First-principles data

Calculations on an O vacancy with added 2 H near the interface of Al-doped HfO2/SiO2 on Si(001) (0.5 Å into the amorphous SiO2 from interface 2, the first interface of SiO2 with HfO2) with DFT-HSE06 (remark: one site in one model; includes a wider rearrangement of the stack; the passivant doesn't stay bonded at the defect; not checked against measurements) yield a binding energy (positive if bound) relative to 2 free H atoms (charge +2 before and after) of 4.67 eV.